Calculations on an O atom (bonded to 3 Ga; 3.73 Å from the defect) at interstitial H (charge -1; as a hydroxyl; nearest metals Ga at 2.3 Å, Ga at 2.5 Å, Ga at 2.6 Å, Zn at 2.7 Å and Ga at 2.9 Å) in amorphous Ga-Zn oxide (Ga:Zn = 5:1) with HSE06 on r2SCAN geometries (remark: such values missed their lab check; a learned potential made the glass; metals trap two of the electrons) yield a NQCC C_Q for ¹⁷O of 5.74 MHz.
With LAK on r2SCAN geometries, we obtain for a Zn atom (bonded to 4 O; 3.66 Å from the defect) at an O vacancy holding two H (charge +2; as one H on metal and a hydroxyl; the missing O was bonded to 1 Ga and 2 Zn; nearest metals Ga at 1.7 Å, Zn at 2.1 Å, Zn at 2.1 Å, Zn at 2.9 Å and Zn at 3.8 Å) in gallium zinc oxide (amorphous, 1 Ga per 1 Zn) (remark: such values missed their lab check; a learned potential made the glass) a C_Q (e²qQ/h) of ⁶⁷Zn of 23.5 MHz.